Computed values

r2SCAN+SOC gives the Sn_Si defect (site 1 of 3) in Ni2 Pt1 Si3 (space group R3m, #160) (1 out of 12) a substitution energy E_sub of 0.46 eV.
PBEsol+D3(BJ) gives the Cd_Ga defect (site 1 of 4) in Ga6 P5 Sb1 (space group Cm, #8) (1 out of 18) (remark: doubtful: it includes the strain energy of another functional's geometry) a substitution energy E_sub of 1.17 eV.
DFT (r2SCAN) gives the Y_Sc defect in Ni2 Sc1 (space group Fd-3m, #227) (1 out of 8) a substitution energy E_sub of 0.39 eV.
r2SCAN+D3(BJ) predicts that the P_S defect (site 5 of 10) in ordered W0.8Mo0.2S2 (space group R3m, #160) (1 out of 30) has a substitution energy E_sub of 1.89 eV.
DFT (r2SCAN) gives the Be_Ge defect in Ge3 Hf5 (space group P6_3/mcm, #193) (1 out of 12) (remark: doubtful) a substitution energy E_sub of 1.55 eV.
TM gives the S_Se defect in Al2 Hg1 Se1 Te3 (space group P1, #1) (1 out of 5) (remark: doubtful: it includes the strain energy of another functional's geometry) a substitution energy E_sub of -0.28 eV.
hybrid DFT (HSE06) predicts that the Co_Zn defect in chalcopyrite ZnSiP2 (space group I-42d, #122) (1 out of 8) (remark: doubtful: it includes the strain energy of another functional's geometry) has a substitution energy E_sub of 0.10 eV.
hybrid DFT (HSE06) gives the Zr_In defect in thortveitite-type In2Ge2O7 (space group C2/m, #12) (1 out of 6) (remark: doubtful: it includes the strain energy of another functional's geometry) a substitution energy E_sub of -4.02 eV.